DFT results

[DFT-HSE06] 4M-YSeF, (10-1) surface, Se (out of YSe) termination above F, from the bulk band edges: conduction band minimum below the vacuum level = 3.20 eV
[DFT-HSE06] RhAsO4 (I41md), (101) surface, ending in half a plane of As over O, from the bulk band edges: conduction band minimum below the vacuum level = 6.13 eV
[DFT-HSE06] Ca5MnO6 (C2/m), (51-1) surface, ending in Ca5MnO6 over Ca5MnO6, from the bulk band edges: conduction band minimum below the vacuum level = -0.32 eV
[DFT-HSE06] In4AsP3 (Amm2, orthorhombic), (001) surface, half a layer of In termination above 2 P, from the bulk band edges: conduction band minimum below the vacuum level = 3.92 eV
[DFT-HSE06] MgScRhO4 (Imma), (101) surface, ending in half a plane of Sc over Mg, from the bulk band edges: conduction band minimum below the vacuum level = 1.25 eV
[DFT-HSE06] Cd2TeSe (P-4m2, tetragonal), (001) surface, half a layer of Cd termination above Te, from the bulk band edges: conduction band minimum below the vacuum level = 4.23 eV
[DFT-r2SCAN] Bi2Ba2O5 (P2_1/c, monoclinic), (100) surface, half a layer of O termination above Bi, from the bulk band edges: conduction band minimum below the vacuum level = 2.57 eV
[DFT-HSE06] Y2Mn2O7 (Fd-3m), (211) surface, ending in half a plane of YMn over 2 O, from the bulk band edges: conduction band minimum below the vacuum level = 4.17 eV
[DFT-r2SCAN] Ruddlesden-Popper Sr2SnO4 (I4/mmm), (110) surface, ending in half a plane of O over Sr2SnO2, from the bulk band edges: conduction band minimum below the vacuum level = 2.64 eV
[DFT-r2SCAN] UFe4P12 (Im-3), (110) surface, ending in half a plane of P over Fe2P2, from the bulk band edges: conduction band minimum below the vacuum level = 4.63 eV
[DFT-HSE06] NiZnAgF6 (C2/c, monoclinic), (011) surface, F termination above 2 F, from the bulk band edges: conduction band minimum below the vacuum level = 6.59 eV
[DFT-r2SCAN] Cr2ScAgO8 (I-4m2, tetragonal), (100) surface, O termination above O and AgScCr2O4, from the bulk band edges: conduction band minimum below the vacuum level = 5.78 eV
[r2SCAN+U+rVV10] Bi2CoO7S (Pbcm, orthorhombic), (100) surface, half a layer of O termination above S, half a layer of O and 2 O, from the bulk band edges: conduction band minimum below the vacuum level = 4.30 eV
[r2SCAN+U] Nb2NiBa3O9 (P-3m1, trigonal), (0001) surface, half a layer of Ni termination above BaO3, from the bulk band edges: conduction band minimum below the vacuum level = 1.28 eV
[r2SCAN+rVV10] Ba3SnP3 (P21/c), (010) surface, ending in Ba over P, from the bulk band edges: conduction band minimum below the vacuum level = 1.56 eV
[DFT-HSE06] TaCrGaO6 (P4_2nm, tetragonal), (110) surface, 3 O termination above Ga2Cr2Ta2O6, from the bulk band edges: conduction band minimum below the vacuum level = 6.04 eV
[DFT-r2SCAN] ZnGa4As4S (R3m), (11-20) surface, ending in ZnGa4As4S over ZnGa4As4S, from the bulk band edges: conduction band minimum below the vacuum level = 4.04 eV
[DFT-HSE06] K2S3 (Cmc2_1, orthorhombic), (010) surface, S termination above 2 S, from the bulk band edges: conduction band minimum below the vacuum level = 2.94 eV
[r2SCAN+rVV10] PdKPS4 (P4_2/mnm, tetragonal), (102) surface, half a layer of P termination above S, from the bulk band edges: conduction band minimum below the vacuum level = 3.85 eV
[DFT-r2SCAN] double perovskite CaSr2TeO6, (10-1) surface, O termination above O and O, from the bulk band edges: conduction band minimum below the vacuum level = 2.22 eV
[DFT-r2SCAN] AlGaCu2Se4 (I-4, tetragonal), (110) surface, CuAlSe2 termination above CuGaSe2, from the bulk band edges: conduction band minimum below the vacuum level = 4.25 eV
[DFT-HSE06] BaSn2S4 (Pnma), (100) surface, ending in Ba over 2 S, from the bulk band edges: conduction band minimum below the vacuum level = 2.47 eV
[DFT-HSE06] BaNH11B2 (Pnma, orthorhombic), (100) surface, 2 H (out of H2B) termination above B (out of H2B) and H, from the bulk band edges: conduction band minimum below the vacuum level = 1.14 eV
[DFT-HSE06] kesterite ZnAg2SiSe4, (110) surface, half a layer of AgZn termination above Se, from the bulk band edges: conduction band minimum below the vacuum level = 4.15 eV